First-principles data

formula & space group & case & method & maximum first-shell bond length around radium [Å] & strain along the (010) plane normal [%] \\
\hline
RaN₂ & C2/c & (010) plane strained biaxially by +1.5% & DFT-r2SCAN & 3.131 & -1.341 \\